Computed values

[RPBE ΔSCF on r²SCAN+rVV10 geometries] adsorbate-free Ru (0001) facet, surface Ru atom (bonded to 9 Ru, and to N of the adsorbate; 0.1 Å above the adsorbate-free surface's top heavy atom) beside intact adsorbed HNEtMe, coverage 0.99 per nm² (remark: its lab check passed, but had no case like this): core-level Ru 3d5/2 binding energy (from the Fermi level, calibrated to one measured line) = 279.82 eV, core-level Ru 3d5/2 binding-energy shift (relative to the substrate's own line) = -0.18 eV
[r²SCAN ΔSCF on r²SCAN+rVV10 geometries] Ge(100)-(2×1), with one OH and one H on each dimer, and every OH on the same side of the row, Ru atom (in HO4Ru; bonded to 4 O) of reacted RuO4 (turned into HO4Ru (with H from the slab, on Ge)), coverage 0.78 per nm² (remark: its lab check passed, but had no case like this; its calibration, in a metal, may not carry over; other products may be lower; less sure, as electrons probably drifted into a level that the hole pulls down; less sure for a transition metal in a compound): core-level Ru 3d5/2 binding energy (from the vacuum level of the adsorbate-free surface, calibrated to one measured line) = 287.23 eV
[PBEsol ΔSCF on r²SCAN+rVV10 geometries] hydroxylated alpha-phase Al2O3 (0001) with 15.3 × 10¹⁴ bridging OH groups per cm², Ru atom (in a molecule with no bond to the surface; bonded to 10 C) of intact adsorbed (2,4-dimethylpentadienyl)(ethylcyclopentadienyl)ruthenium, coverage 0.73 per nm² (remark: its lab check passed, but had no case like this; its calibration, in a metal, may not carry over; less sure for a transition metal in a compound): core-level Ru 3d5/2 binding energy (from the vacuum level of the adsorbate-free surface, calibrated to one measured line) = 284.69 eV